nitrogen substituting for oxygen near the interface of amorphous SiO2 on amorphous InGaZnO4, model 2, within non-crystalline InGaZnO4, 3.5 Å from interface no. 2 / HSE (remark: one site in one model; a metastable level; includes a wider rearrangement of the stack; an unsure charge correction; its depth differs with its charge; this method missed its lab check) / Fermi level above the amorphous InGaZnO4 VBM at which charge states +5 and +4 have equal formation energy 1.29 eV